DFT results

We ran DFT (r2SCAN) on Sc2NiAl in P4/mmm and found that its calculated band gap is 0.0 eV.
When As<sub>2</sub>O<sub>9</sub>Pb<sub>2</sub>Ti in P2<sub>1</sub>/c is calculated with DFT (r2SCAN), the nearest neighbours (As–O) is 1.66 Å, the nearest neighbours (Ti–O) is 1.75 Å and the nearest neighbours (Pb–O) is 2.43 Å.